DFT results

compound	symmetry	case	theory	remark	result
Sr2Cu3O5	Cmmm	-	r2SCAN meta-GGA	-	density of states within about 0.2 eV of the Fermi energy 0.310 states/eV per atom
CaRu₂BGe₂	P4/mmm	-	vdW-DF-C09	-	density of states within about 0.2 eV of the Fermi energy 0.358 states/eV per atom
YAgAs	P6₃/mmc	constrained to the YPdAs lattice	HISS	-	density of states within about 0.2 eV of the Fermi energy 0.496 states/eV per atom
ScLaNi₄	F4̄3m	-	vdW-DF2	-	density of states within about 0.2 eV of the Fermi energy 0.541 states/eV per atom
AgCu₂Pt	I4̄m2	-	DFT-LDA	-	density of states within about 0.2 eV of the Fermi energy 0.340 states/eV per atom
EuSi₂	P6/mmm	-	DFT (PBEsol)	not the ground state	density of states within about 0.2 eV of the Fermi energy 0.698 states/eV per atom; avg. Fermi velocity vF 2.706 10⁵ m/s; spin polarization around the Fermi energy 40.19 %; highest spin moment of any atom 6.433 μ_B
La2GaZn2Ge	P-6m2	-	r2SCAN meta-GGA	-	density of states within about 0.2 eV of the Fermi energy 0.903 states/eV per atom; free-carrier plasma energy averaged over all directions 3.068 eV; ħω_p,ab 3.546 eV; free-carrier plasma energy in the c direction 1.758 eV; direction-averaged ρλ 17.74 10⁻¹⁶ Ω m²; ρλ figure of merit for basal-plane transport 13.85 10⁻¹⁶ Ω m²
Hf₃Ru₂Fe	P4/mmm	-	DFT (PBEsol)	-	density of states within about 0.2 eV of the Fermi energy 0.322 states/eV per atom; spin polarization around the Fermi energy 30.02 %; VRH shear modulus G 94.45 GPa; E_Hill 245.5 GPa; single-crystal elastic constant C11 373.2 GPa; single-crystal elastic constant C12 121.0 GPa